Zr6N5 in C2/m
functional: DFT (r2SCAN)
shear modulus: 123 GPa
tensile modulus: 313 GPa

Ni2P in P-62m
functional: DFT (r2SCAN)
shear modulus: 43 GPa
tensile modulus: 120 GPa